Simulation summary

HSE06+BSE run on AlN (Fm-3m), -0.5% biaxial strain in the (111) plane finished: index of refraction at 589 nm (excitons included) = 2.371 [expt.: unstrained AlN (P63mc): refractive index 2.11 (at 1550 nm, 300 K)]